Formula	System	Functional	Remark	Result
aqueous reaction of water with the SiGeSn model cluster SiH3-SnH3 that breaks the Si–Sn bond	3 further explicit waters, in pure water, direct path with no adduct	ωB97M-V/SMD//B3LYP-D4	this method missed its lab check	reactant complex (RC) electronic energy relative to infinitely separated reactants -18.9 kJ mol⁻¹; electronic energy of the first transition state relative to the separated reactants (Si-O forms, Si-Sn breaks and H transfer) 50.6 kJ/mol; electronic energy of the reaction intermediate (bond broken, new group bound to the centre) relative to the isolated reactants 22.6 kJ mol⁻¹; Eel(TS2, 2 H transfers) − Eel(separated reactants) 46.0 kJ mol⁻¹; electronic energy of the post-reaction complex with respect to the separated reactants -64.8 kJ mol⁻¹
unmodified ruthenium (0001)	ordered monolayer of the phosphonic acid C8H19O3P (R-PO(OH)2 → RPO3* + H2, R = octyl), 4.54 molecules per nm², 2 per cell	rev-vdW-DF2	not checked against measurements	reaction energy per molecule relative to the uncoated surface and gas-phase molecules (negative = favorable) -2.52 eV; reaction energy per unit area relative to the uncoated surface and gas-phase molecules (negative = favorable) -11.4 eV/nm²; surface work function prior to functionalisation 5.34 eV